Simulation summary

Compound; Symmetry; Case; Method; Remark; Result
gas-phase reaction TiCl3I → TiCl2I + Cl; -; -; a collision-limit estimate on PBE0-D3(BJ); not checked against measurements; "common logarithm of an upper bound on the high-pressure-limit rate constant in s⁻¹ at 200 °C -23.4; common logarithm of an upper bound on the high-pressure-limit rate constant in s⁻¹ at 300 °C -16.3; common logarithm of an upper bound on the high-pressure-limit rate constant in s⁻¹ at 400 °C -11.4"
the gas-phase silylation Zn(CH3)2 + SiH4 → Zn(SiH3)(CH3) + CH4; -; -; transition-state theory with Eckart tunneling on PW6B95-D3(BJ)//ωB97X-D3(BJ); not checked against measurements; "base-10 logarithm of the limiting high-pressure rate constant k_∞ in cm³ molecule⁻¹ s⁻¹ at 100 °C -35.9; base-10 logarithm of the limiting high-pressure rate constant k_∞ in cm³ molecule⁻¹ s⁻¹ at 200 °C -31.0; base-10 logarithm of the limiting high-pressure rate constant k_∞ in cm³ molecule⁻¹ s⁻¹ at 300 °C -27.6; base-10 logarithm of the limiting high-pressure rate constant k_∞ in cm³ molecule⁻¹ s⁻¹ at 400 °C -25.2"
elementary step *SiH3N(C(CH3)(NCH(CH3)2))(CH(CH3)2) → *iPr-amd + *SiH3 on CoSi(100) (Co/Si-terminated); -; iPr-amd: N,N'-diisopropylacetamidinate; harmonic transition-state theory on rev-vdW-DF2; "this method missed its lab check on barriers; a lower path, on which other bonds change too, may exist; it probably has a faster way to split"; "200 °C forward rate constant, log10(k/s⁻¹) -4.6; 300 °C forward rate constant, log10(k/s⁻¹) -1.6; 400 °C forward rate constant, log10(k/s⁻¹) 0.5; base-10 logarithm of the per-site reverse rate constant in s⁻¹ at 300 °C and unit coverages -6.5; log10 of the reactive sticking probability at 300 °C -0.3"
otherwise H-covered 4H-SiC(0001) with bilayer steps; -; "reaction SiCl3CH3(g) → SiCl2CH3* + Cl* (dissociative adsorption; SiCl2CH3 goes to the C atom and Cl to the Si atom) at an atom of a step's edge and a top atom bonded to it (bare C and bare Si), 2.62 nm² cell"; RPBE//r²SCAN+rVV10; not checked against measurements; "precursor-state adsorption energy before reaction (negative = bound) 0.15 eV; reaction energy with the separated reactants as the zero of energy, to the product -0.48 eV"
short-circuited Ag(001)/PbZr0.5Ti0.5O3(001)/Ag(001) capacitor with a tetragonal P4mm film; -; 17 cation planes thick, ending in (Zr,Ti)O2, ordered alloy, fcc Ag strained to fit the film, abrupt single-domain model; PBEsol with a finer k-mesh on r²SCAN+rVV10 geometries; "the same calculation in HSE06 missed its lab check; sensitive to the k-mesh; a band edge is near the Fermi level in r2SCAN+rVV10, so carriers may spill into the film"; "electron SBH at the interface on the tail side of the polarization vector 1.48 eV; conduction-band offset from the electrode Fermi level (P toward the interface) 0.04 eV; hole barrier Φ_h at the interface with negative bound polarization charge 0.93 eV; depth of the valence-band maximum below the electrode Fermi level (P toward the interface) 2.38 eV"
Os4Al13; C2/m, #12; r2SCAN structure, axes b < c < a; LAK; -; ρλ product (constant mean free path, from the direction-averaged conductivity) 25.0 ×10⁻¹⁶ Ω m²
an isolated pair of neutral V and In atoms; -; lowest electronic state found, head-on collision, by centre-of-mass energy; scalar-relativistic MP2; "not checked against measurements; less sure, as one determinant describes the pair poorly"; closest-approach distance at 10 eV 1.665 angstrom
SiO2(101) (α-cristobalite, single SiOH: 4.9 nm⁻²); -; "C atom (in C3H9AlNO; bonded to H, O and 2 C) of the adsorbed product of the step O-AlMe(OiPr)* + NH3 → O-Al(NH2)(OiPr)* + CH4 (earlier: AlMe2(OiPr) monomer binds at O-H and loses Me as CH4), coverage 0.61 per nm²"; PBEsol ΔSCF on r²SCAN+rVV10 geometries; "not checked against measurements; the product may have lower forms"; carbon 1s core-electron binding energy shift (ΔCEBE) relative to C bonded to H, O and 2 C in gaseous (CH3)2AlOCH(CH3)2 0.04 eV
dissociation of adsorbed BBB into B2* and B* on Al-terminated θ-CuAl2(001); -; -; harmonic transition-state theory on optB88-vdW//rev-vdW-DF2; "the same calculation in rev-vdW-DF2 missed its lab check on barriers; the saddle has no imaginary mode on a rigid slab"; "200 °C forward rate constant, log10(k/s⁻¹) 5.7; 300 °C forward rate constant, log10(k/s⁻¹) 7.0; 400 °C forward rate constant, log10(k/s⁻¹) 7.9; base-10 logarithm of the per-site reverse rate constant in s⁻¹ at 300 °C and unit coverages 8.2"
aqueous reaction of H3PO4 with BF2-OSi(OH)3 (a model cluster for borosilicate glass) that breaks the B–O bond; -; 3 further explicit waters, etchant at 1 mol/L, associative path; PBE0-D3(BJ)/SMD//B3LYP-D4; "this method missed its lab check; the change with temperature is unreliable; rough, as its top isn't a saddle"; "lg(k/s⁻¹) per bond from Eyring theory at 80 °C and c(etchant) = 1 mol/L 2.3; lg(k/s⁻¹) per bond from Eyring theory at 160 °C and c(etchant) = 1 mol/L 4.4"
LaRuGe; P4/nmm, #129; r2SCAN structure; r2SCAN; -; Fermi velocity averaged over the Fermi surface 3.39 ×10⁵ m/s
one F atom replacing one O atom in amorphous In-Zn oxide (In:Zn atomic ratio 5:1); -; mean over sites, Fermi level at the conduction band minimum, against ½F2 and ½O2; r2SCAN; "a learned potential made the glass; not checked against measurements; some sites trap no further electrons; some of its traps are shallow in r2SCAN, and may ionise in a larger cell"; E_form, charge state -1 0.82 eV